Formula  Space group  System  Method  Remark  Result
Mo0.967Si0.033Te2  P63/mmc  random alloy  r2SCAN+rVV10  -  formation energy -0.27 eV/atom
Cu2ZnGeS2.5Se1.5  I-42m  substitutionally disordered alloy  DFT (r2SCAN)  -  formation energy -0.51 eV/atom
Sc6Sn2C  Fm-3m  (110) slab, outermost layer a half layer of Sc, subsurface Sc2Sn2C  DFT (r2SCAN)  -  work function 3.55 eV
Zr2V2C3  C2/m  neutral C vacancy defect (Va_{C}), 2a site (0, 0, 0), C-rich conditions  DFT (r2SCAN)  -  unrelaxed formation energy 2.53 eV; change of net moment 0.0 μB
Mg3ReH7  P63/mmc  (21-30) slab, outermost layer a half layer of H, subsurface 2 H (out of Mg2H3), Mg2H (out of Mg2H3), a half layer of H and Mg2Re2, from the bulk band edges  DFT (r2SCAN)  -  ionization energy 4.90 eV
KCdSb  P4/nmm  Cd antisite on the K site (CdK), defect formation energy minimized over growth conditions  r2SCAN+rVV10 with HSE06 band edges  -  formation energy with Fermi level at valence band top (charge +1) 0.62 eV; formation energy with Fermi level at valence band top (charge 0) 0.90 eV; formation energy with Fermi level at valence band top (charge -1) 1.25 eV
ZrO2  -  Ca migration by the interstitial mechanism, monoclinic, charge +2  RPA+ on HSE06's orbitals  this method missed its lab check  migration barrier (within the (-1 0 2) plane) 2.26 eV
SrP3  C2/m  (20-3) slab, outermost layer SrP5, subsurface SrP  DFT (r2SCAN)  -  work function 3.75 eV
AgZnPS4  Pna21  Zn-site Co (CoZn)  r2SCAN with HSE06 band edges  further charges may be stable  transition level above valence band (+1/0) 0.29 eV; transition level below conduction band (+1/0) 3.10 eV; transition level above valence band (0/-1) 2.12 eV; transition level below conduction band (0/-1) 1.28 eV
Ca4ZrTi3Si4O20  P-1  (11-2) slab, outermost layer 4 O, subsurface 4 O and Ca4ZrTi3Si4O4, from the bulk band edges  hybrid DFT (HSE06)  -  ionization energy 8.17 eV
Zr3Ru3Ge2Si  P-62m  (0001) slab, outermost layer Zr3Si, subsurface Ru3Ge2  DFT (r2SCAN)  -  work function 3.83 eV
Mn3Sn2Ge  P6/mmm  (10-11) surface, ending in 2 Mn over Sn  DFT (r2SCAN)  -  work function 3.87 eV
HfNiCuIn  F-43m  (110) slab, outermost layer HfNiCuIn, subsurface HfNiCuIn  DFT (r2SCAN)  -  work function 4.27 eV
SrHfO3  Pnma  Sr-site Ce (CeSr)  r2SCAN with HSE06 band edges  further charges may be stable  unpaired electrons (charge +2) 0.00; unpaired electrons (charge +1) 1; unpaired electrons (charge 0) 2
Mg2TiO4  P4122  O migration by the vacancy mechanism, charge: -2, path: the easiest that leads in all three directions  r2SCAN on a learned potential's paths  -  migration barrier in all three directions 1.14 eV
CdAs2  I4122  As-site Si (SiAs), defect formation energy minimized over growth conditions  r2SCAN+rVV10 with HSE06 band edges  -  formation energy with Fermi level in mid gap 1.35 eV